Calculations on K₂NaAuO (#123) with SevenNet-l3i5+D3(BJ) (machine-learned potential) yield an E_f of -0.8 eV/atom. Calculations on In₂Ga₂AlSb₅ (#119) with HSE06 (remark: doubtful: it includes the strain energy of another functional's geometry) yield an E_f of -0.2 eV/atom. With LDA, we obtain for Mg₂SeTe (#123) an E_f of -1.0 eV/atom. Calculations on RuAuF6 (R-3) with WC (remark: not the ground state; doubtful: it includes the strain energy of another functional's geometry) yield an E_f of -1.4 eV/atom. With r²SCAN+SOC, we obtain for HfNbN (#31) an E_f of -1.2 eV/atom. Experimentally, Fe3O4 (Fd-3m) has a formation enthalpy of -1120.9 kJ/mol, or -1.6596 eV/atom (magnetite, 298 K). Calculations on iron(II,III) oxide (Fe₃O₄) (#227) with PBEsol (remark: doubtful: the run may have ended in a false, metastable or unconverged electronic or spin state) yield an E_f of -1.2 eV/atom. With RPA@r²SCAN, we obtain for RbPbIrH₆ (#156) an E_f of -0.1 eV/atom. With AM05, we obtain for Ga2GeTe4 (C2/m) (remark: doubtful: it includes the strain energy of another functional's geometry) an E_f of -0.1 eV/atom. Calculations on K₄Cu₄SeS₃ (#44) with LDA (remark: doubtful: it includes the strain energy of another functional's geometry) yield an E_f of -0.8 eV/atom. Calculations on In6PSb5 (C222) with r2SCAN yield an E_f of -0.2 eV/atom. With PET-OMAD-S (machine-learned potential), we obtain for LuInS₂ (#160) an E_f of -1.3 eV/atom. Calculations on Pb₄MgS₅ (#166) with r2SCAN yield an E_f of -0.8 eV/atom.